DFT results

Ta4VRu5 (P4/mmm)
functional: r2SCAN
shear modulus of elasticity: 78.8 GPa
E-modulus: 215 GPa
ν: 0.36
ρ_calc: 13.9 g/cm^3
incompressibility K: 261 GPa
universal anisotropy: 0.30